DFT results

compound  method  ground-spin-state multiplicity
gaseous Ru(CO)4(N2)  ωB97M-V//PBE0-D3(BJ)  1